DFT results

Co2Ni3Si10 (Immm, no. 71), -1.5% uniaxial strain along [100]; DFT (r2SCAN); average volume per atom: 12.6 Å³ per atom
ZrV2N3 (P-3m1, no. 164); DFT-PBEsol; formation energy per atom: -1.37 eV per atom
LiFeS2 (C2/m, no. 12), +1.5% biaxial strain in the (001) plane; DFT-PBEsol; calculated energy band gap: 0.00 eV
Fe3GeC2 (P6_3/mmc, no. 194); DFT-PBE; net magnetic moment μ: 0.34 μB per atom
SiC11 (P-6m2, no. 187); rev-vdW-DF2; formation energy per atom: 0.57 eV per atom
Mn2SeSO8 (Amm2, no. 38), no spin; DFT-PBEsol; average volume per atom: 10.9 Å³ per atom
half-Heusler TaFeSb; DFT-PBEsol; total (electronic + ionic) dielectric constant: 35.6
B2 MgY; DFT-PBEsol (remark: without LO-TO splitting); maximum zone-center phonon frequency (no LO-TO splitting): 229 1/cm